Computed values

a Si dangling bond (backed by three C) near the interface of Al2O3 on 4H-SiC(0001), 0.9 Å into the 4H-SiC from interface 1, the Si face, (0001), of 4H-SiC against Al2O3, total charge +1, reaction: Si-H + H on an anion → bare Si + H2 by HISS (remark: one path at one site in one model; the H2 is bound to the site; a doubtful saddle; no saddle lies above both ends; the same calculation in HSE06 missed its lab check) => energy of the transition state relative to the neutral dangling bond alone, H2 in the gas and a hole at the valence edge of 4H-SiC -1.83 eV
SiI2(ads) → SiI(ads) + I(ads) on TiSi2(111) (C54 phase, Si termination, Si precoverage 17.6 nm⁻²), supercell area of 1.36 nm² by RPBE//rev-vdW-DF2 (remark: the layer has a lower arrangement that the search missed; the surface itself rearranges; the layer rearranges into a lower form than its reference; the search may have missed a lower arrangement of the layer; the clean surface's value is doubtful) => energy of the transition state less that on the clean surface, both relative to the gas -0.58 eV
dried amorphous SiO2, with strained, exposed Si and 1.4 free OH per nm², reaction HfCl4 → HfCl3* + Cl* at a full inhibitor layer of aniline (bound by aniline → C6H6N* + H*; 1.4 per nm²), less one molecule per cell,, 1.45 nm² cell, gas at 10 Pa by transition-state theory on ωB97M-V//r2SCAN+rVV10 (remark: not checked against measurements; one patch of a glass that a learned potential made; the slab has a lower form; with estimated vibrations) => log10 of the net rate per site in s⁻¹, ignoring competing reactions (150 °C) 4.2, log10 of the net rate per site in s⁻¹, ignoring competing reactions (250 °C) 4.1, log10 of the net rate per site in s⁻¹, ignoring competing reactions (350 °C) 4.1
gas-phase dissociative electron attachment e⁻ + LaHEt2 → LaEt2⁻ (rearranged) + H by ωB97M-V//ωB97X-D3(BJ) (remark: not checked against measurements) => thermochemical threshold energy at 0 K 2.52 eV
TiO2 (anatase, 8 f.u.) with 2 of the Ti sites occupied by In and 1 of the O sites vacant, stress-free P1 structure, lowest-energy arrangement identified, parent anatase axes, a ≤ b by PBEsol (remark: not checked against measurements; the anatase cell is probably only metastable; the anatase cell is partly reconstructed; an anion lies between two sites, so this means little; includes local shifts around the defects) => mean polar displacement of Ti along a 0.038 Å, mean polar displacement of Ti along b 0.008 Å, mean polar displacement of Ti along c 0.047 Å, ionic polarization from formal charges 6.4 μC/cm²
vapor-phase Mo(C2H4)(CO)4 splitting into neutral Mo(C2H4)(CO)3 and CO fragments by ωB97M-V//ωB97X-D3(BJ) (remark: not checked against measurements) => bond dissociation energy at 0 K 1.51 eV
O at the Σ7 (0001) twist GB in hcp Ru, most favorable segregation site, 1 solute per 1.33 nm² by r2SCAN => shortest O-Ru distance from the solute 1.94 Å, Bader charge of the O solute -1.00 e, Voronoi volume of the O solute 9.7 Å³
amorphous Si3N4, surface groups: 4.3 NH2/nm² + 4.3 NH/nm², reaction N-H* + HfCp(NMe2)3 → N-Hf(C5H5)(NMe2)2* + HNMe2 (HfCp(NMe2)3 = (cyclopentadienyl)tris(dimethylamido)hafnium) at a full inhibitor layer of hexafluoroacetylacetone (enol) (bound by Hhfac + NH2* → C5HO2F6* + NH3; 1.7 per nm²), less one molecule per cell,, cell footprint 1.16 nm², gas pressure set to 10 Pa by transition-state theory on optB88-vdW//r2SCAN+rVV10 (remark: not checked against measurements; its edge-sharing tetrahedra may be unusually reactive; one patch of a glass that a learned potential made; the slab has a lower form; with estimated vibrations) => log10 of the net rate per site in s⁻¹, ignoring competing reactions (150 °C) 3.1, log10 of the net rate per site in s⁻¹, ignoring competing reactions (250 °C) 2.2, log10 of the net rate per site in s⁻¹, ignoring competing reactions (350 °C) 1.2
clean α-Al2O3(0001) slab, F atom (bonded to C, and to Al of the surface) of intact adsorbed CF3COOH, surface concentration Γ = 0.73 nm⁻² by HSE06 ΔSCF on r2SCAN+rVV10 geometries (remark: not checked against measurements; at best metastable, as a reacted form is lower; a bond of the surface opens) => core-level F 1s binding-energy shift (relative to F bonded to C in gaseous CF3COOH) -1.35 eV
bare Ru(0001) versus amorphous Si2N2O with 1.7 NH2, 3.4 OH and 3.4 NH per nm², initial uptake of bis(ethylcyclopentadienyl)ruthenium after the inhibitor aniline (100 Pa; a full layer wherever it stays), P_prec = 10 Pa by transition-state theory on optB88-vdW//r2SCAN+rVV10 (no better than guessing on published processes) (remark: r2SCAN+rVV10 missed its lab check on sticking probabilities; first steps on ideal surfaces, not a film's selectivity; one patch of a glass that a learned potential made; the slab has a lower form; this approach missed its lab check on selectivity; uptake on Ru(0001) may be too high; uptake on Si2N2O may be too high) => log10 of the uptake rate on Ru(0001) over that on Si2N2O (150 °C) 20.8, log10 of the uptake rate on Ru(0001) over that on Si2N2O (250 °C) 16.7, log10 of the uptake rate on Ru(0001) over that on Si2N2O (350 °C) 13.9
loss of one H⁺ and 2 H2O from [In(C2HO4)(H2O)6]²⁺ to give [In(C2O4)(H2O)4]⁺ in aqueous solution, ligand, in any protonation state: oxalate by ωB97M-V/SMD//B3LYP-D4 with no outer waters and a literature proton hydration energy (remark: this method missed its lab check; the method's mean absolute error on like measurements is 4.1 log units) => pKa at 25 °C -10.2, standard Gibbs energy of reaction at 25 °C -58.3 kJ/mol
gas-phase dissociative electron attachment e⁻ + NiCp(OH) → NiCp + OH⁻ by B2GP-PLYP-D3(BJ)//ωB97X-D3(BJ) (remark: not checked against measurements) => thermochemical threshold energy at 0 K 1.75 eV
gas-phase dissociative electron attachment e⁻ + Si(OEt)4 → Si(OEt)3⁻ + OEt by B2GP-PLYP-D3(BJ)//ωB97X-D3(BJ) (remark: not checked against measurements; a structure keeps a stray imaginary mode) => thermochemical threshold energy at 0 K 3.97 eV
unrelaxed (coherent) Si0.75Ge0.25(001)-(2×1) layer with the in-plane lattice of Si, −1.0% strain, H-terminated surface, reaction SiCl2(g) + H* → SiHCl2* (insertion in a surface bond) at a surface Si atom, 2.36 nm² supercell by transition-state theory on HSE06-D3(BJ)//r2SCAN+rVV10 (remark: not checked against measurements; one random arrangement of the alloy) => log10 of the rate constant of crossing the barrier in s⁻¹ (from the adsorbed state, 800 °C) 8.7, log10 of the rate constant of crossing the barrier in s⁻¹ (from the adsorbed state, 1000 °C) 9.3
a-InGaZnO4 at a low density of 4.75 g/cm³, O atom (bonded to 3 In and 1 Zn; 3.09 Å from the defect) at an O vacancy holding two H (charge 0; as two H on metals; the missing O was bonded to 1 In, 1 Ga and 1 Zn; nearest metals Ga at 2.0 Å, Zn at 2.2 Å, In at 2.2 Å, Ga at 3.0 Å and Zn at 3.7 Å) by HSE06 on r2SCAN geometries (remark: such values missed their lab check; a learned potential made the glass) => quadrupole coupling C_Q of ¹⁷O 2.65 MHz
Ti(0001) with 3.4 Cl per nm² on its terrace, etch step *TiCl + *Cl → TiCl2(g) (the Ti is an adatom, and takes Cl from the terrace), 1.19 nm² cell by transition-state theory on RPBE//r2SCAN+rVV10 (remark: not checked against measurements; its electronic state is in doubt; r2SCAN+rVV10's magnetism here may be an artefact; the products lie above the transition state) => log10 of the rate constant of crossing the barrier in s⁻¹ (25 °C) 10.2, log10 of the rate constant of crossing the barrier in s⁻¹ (250 °C) 11.2, log10 of the rate constant of crossing the barrier in s⁻¹ (600 °C) 11.7
ordered Sc0.125Al0.875N [Cm], point defect Mg_Al, alloy with ordered site occupancy, 2a crystallographic site with 4 adjacent nitrogen atoms, 1.91 Å away on average by DD-RSH-CAM (remark: a lower state may be missing; this method missed its lab check on levels) => emission width at 300 K (electron capture at charge 0) 0.60 eV
polar-face SiO2/4H-SiC interface model 4, C atom (bonded to 1 C at 1.64 Å and 3 Si at 1.90 to 1.93 Å; 2.6 Å from the defect's centre; 1.3 Å into the 4H-SiC from the interface at the Si face (0001) of 4H-SiC) at a regular C-C bond with added H (charge +1; 0.2 Å into the 4H-SiC from the interface at the Si face (0001) of 4H-SiC) in a stack by HSE06 ΔSCF (remark: atoms' shifts narrowly missed their lab check; one small model of the interface; the passivant doesn't stay bonded at the defect) => core-level C 1s binding-energy shift (relative to the mean line inside the 4H-SiC without the defect) 1.06 eV
Ir(111) with a terrace F density of 1.0 per nm², etch step *IrF2 + *F → IrF3(g) (the Ir is an adatom, and takes F from the terrace), 1.02 nm² supercell by r2SCAN+rVV10 (remark: a structure isn't fully relaxed; the open-shell product is less sure) => zero-point correction to the reaction energy (to the separated products) -0.01 eV
gas-phase dissociative electron attachment e⁻ + MeNHNH2 → N2H3 + CH3⁻, parent molecule: methylhydrazine by ωB97M-V//ωB97X-D3(BJ) (remark: not checked against measurements) => thermochemical threshold energy at 0 K 2.70 eV
the gas-phase reaction CaCp2 + H2O → CaCp(OH) + CpH by ωB97M(2)//PBE0-D3(BJ) (remark: not checked against measurements; the saddle lies below the separated products; the barrier from the reactants' complex may be much higher) => activation enthalpy at 298 K (one step, from separated reactants) 24.3 kJ/mol
monoclinic (P21/c) Hf0.75Zr0.25O2 with Sc on 6.25% of the cation sites and compensating vacancies on 1.56% of the O sites, stress-free, one quasi-random Hf23Zr7Sc2O63 cell by r2SCAN+rVV10 => mean static permittivity (at fixed strain) 17.6, lowest principal static permittivity (at fixed strain) 14.7, middle principal static permittivity (at fixed strain) 18.3, highest principal static permittivity (at fixed strain) 19.7
amorphous In-Ga mixed oxide with a molar In-to-Ga ratio of 1:5, Ga atom (bonded to 4 O; 3.86 Å from the defect) at an O vacancy (charge +2; the missing O was bonded to 3 Ga; nearest metals Ga at 2.0 Å, Ga at 2.2 Å, Ga at 2.3 Å, Ga at 3.2 Å and Ga at 3.9 Å) by r2SCAN (remark: not checked against measurements; a learned potential made the glass; without the cell's charged background, about 0.2 eV higher per unit of positive charge; with the core hole its sign may differ) => initial-state Ga 1s binding-energy shift (relative to its element's mean in the defect-free film) 0.12 eV, initial-state Ga 1s binding-energy shift (relative to the same atom without the defect) 0.45 eV
zinc-blende Si0.5Ge0.5 [F-43m], V_Si–P_Ge center, alloy with ordered site occupancies, energetically preferred defect structure taken separately for each charge by HSE06 (remark: not checked against measurements) => relaxation volume (charge 0) -18.0 Å³, slope of the formation energy with tensile biaxial strain in the (001) plane (charge 0, minimum over orientations) 81 meV/%, slope of the formation energy with tensile biaxial strain in the (001) plane (charge 0, maximum over orientations) 207 meV/%, slope of the formation energy with tensile strain under uniaxial stress along [110] (charge 0, minimum over orientations) -3 meV/%, slope of the formation energy with tensile strain under uniaxial stress along [110] (charge 0, maximum over orientations) 202 meV/%
elementary step cyclo[CH(O)CH2CH2CHCHCH2CH2CH]* + O* -> cyclo[C(O)CH2CH2CHCHCH2CH2CH]* + OH* on the Cu(111) surface by rev-vdW-DF2 (remark: this method missed its lab check) => activation barrier from the separately adsorbed reactants 0.89 eV
one Mn atom on a free-standing 1H-MoSe2 sheet with a MoSe3 vacancy complex cut from the top side, three Se neighbours of the missing Mo being absent by HSE06+rVV10 on r2SCAN+rVV10 geometries (remark: the same calculation in r2SCAN+rVV10 missed its lab check; the top is a crossing of two electronic states) => energy relative to the free atom (at the transition state for passing through) -3.67 eV, energy relative to an adatom on the pristine sheet (at the transition state for passing through) -2.99 eV
Ga2O3 in the amorphous state, O atom (bonded to 3 Ga; 3.30 Å from the defect) at an O vacancy holding two H (charge +2; as one H on metal and a hydroxyl; the missing O was bonded to 4 Ga; nearest metals Ga at 1.8 Å, Ga at 2.1 Å, Ga at 2.2 Å, Ga at 2.4 Å and Ga at 3.3 Å) by r2SCAN (remark: not checked against measurements; a learned potential made the glass; without the cell's charged background, about 0.2 eV higher per unit of positive charge; with the core hole its sign may differ) => initial-state O 1s binding-energy shift (relative to its element's mean in the defect-free film) 0.16 eV, initial-state O 1s binding-energy shift (relative to the same atom without the defect) 0.44 eV
the reaction ScBr* → Sc* + Br* on Al/Sc-terminated Al3Sc(111) precovered with 12.1 N per nm², 1.16 nm² cell by RPBE//rev-vdW-DF2 (remark: this method puts whole depositions too far uphill; the surface itself rearranges; the layer rearranges into a higher form than its reference, and a lower one may exist; the layer rearranges into a lower form than its reference; an adsorbed state may be short-lived; the layer has a lower arrangement that the search missed; may include a further rebuilding of the surface) => reaction energy (each species adsorbed separately) 0.20 eV
Ag at the Σ7 (321)[-111] symmetric tilt grain boundary in bcc Mo, one solute atom per 0.93 nm² by RPBE (remark: only its sign in r2SCAN was checked against measurements) => Rice-Wang change in the work of separation per solute atom (negative if embrittling) (solute left where the cleavage finds it) -0.65 eV
bare (10-10)-oriented AlN substrate, etch step *NH + HBr(g) → Br (on 1 Al) + *NH-H (HBr splitting its H-Br bond; once the site has reacted with 1 HBr), cell area 0.93 nm² by transition-state theory on HSE06-D3(BJ)//r2SCAN+rVV10 (remark: not checked against measurements) => log10 of the rate constant of crossing the barrier in s⁻¹ (from the adsorbed state, 25 °C) 7.0, log10 of the rate constant of crossing the barrier in s⁻¹ (from the adsorbed state, 250 °C) 9.3, log10 of the rate constant of crossing the barrier in s⁻¹ (from the adsorbed state, 600 °C) 10.5
gas-phase reaction [Be(OtBu)2]2 → 2 Be(OtBu)2 by PBE0-D3(BJ) (remark: not checked against measurements) => dissociation enthalpy at 298 K 232.7 kJ/mol, reaction entropy at 298 K and 1 bar 244 J/(mol K)
alpha-As2Te3 [C2/m], H on Te's site, on the 4i site with 3 As neighbours at a mean 2.80 Å, with the pure elements as reservoirs by HSE06 (remark: a lower state may be missing; not checked against measurements) => formation energy with Fermi level in mid gap 0.55 eV, most stable charge with Fermi level in mid gap 1 e, formation energy with Fermi level at valence band top (charge +1) 0.17 eV, formation energy with Fermi level at valence band top (charge -1) 1.49 eV